Calculated properties

We ran DFT (r2SCAN) on a Zn atom (bonded to 4 O; 3.17 Å from the defect) at interstitial H (charge +1; as a hydroxyl; nearest metals Zn at 2.4 Å, Zn at 2.5 Å, Zn at 2.6 Å, Ga at 2.9 Å and Zn at 3.2 Å) in In-Ga-Zn oxide (amorphous, 2:1:3 metal atomic ratio) (remark: such values missed their lab check; a learned potential made the glass; includes a lasting rearrangement of the glass) and found that its ⁶⁷Zn quadrupolar coupling constant C_Q is -20.7 MHz and its EFG asymmetry parameter η is 0.46.